DFT results

r2SCAN+rVV10 run on InTlCl₆ (#148) (remark: doubtful) finished: orientationally averaged effective hole mass (harmonic average) = 1.296 m_e
optB88-vdW run on SnHf2SSe5 (Cm) finished: orientationally averaged effective hole mass (harmonic average) = 0.495 m_e